{"formula": "Sc4Ir2Pt", "sg": "R-3m, No. 166", "xc": "DFT-LDA", "remark": "doubtful: it includes the strain energy of another functional's geometry", "E_form [eV atom⁻¹]": -0.99}